First-principles data

r²SCAN predicts that MgNi2O3(O2) (space group Cmcm) has a bulk modulus of 82 GPa.
r2SCAN+rVV10 gives the (1 0 1) Sc5SbTe5 surface (space group C2/m) a surface energy of 0.57 J/m².
r²SCAN gives MgBe2N2 (space group P-3m1) (remark: no self-trapped carrier was found) an electron self-trapping energy of 0.00 eV and a self-trapping energy of an electron on a metal or metalloid of 0.00 eV.
r²SCAN gives the (3 1 -1) Hf2Ti2N3 surface (space group C2/m) (remark: on (31−1), with the saddle 0.57 eV below the gas) a barrier to splitting gaseous H2O in r2SCAN of 0.00 eV.
r²SCAN gives the (10-14) YZrCo7 surface (space group R-3m) a surface energy of 2.18 J/m².
r²SCAN gives the (1 0 7) Ta5W4 surface (space group I4/mmm) a surface energy of 3.16 J/m².
r2SCAN+rVV10 gives Y2CI2 (space group P-3m1) a shear modulus of 23 GPa and a Young's modulus of 58 GPa.
r2SCAN+rVV10 predicts that AgCl2 (silver dichloride) (space group C2/m) has a largest atomic moment of 0.35 μB, a magnetisation of 0.00 T and a lead of parallel spins over the best other order of -25.5 meV per magnetic atom.